Calculated properties

Hf2CaP3 [P-3m1, No. 164], (10-12) facet by r²SCAN (remark: on (10−12), N next to Hf, H to Hf and P) → Ea(NH3* dissociation, r2SCAN) 1.40 eV, energy barrier for dissociating gaseous NH3 on the surface (r²SCAN) 0.25 eV, transition-state energy ETS for dissociative adsorption of NH3 (r²SCAN) 0.248 eV
ordered Mg0.2Cd0.8Se [I-4, No. 82] by HSE → ΔHf -0.89 eV per atom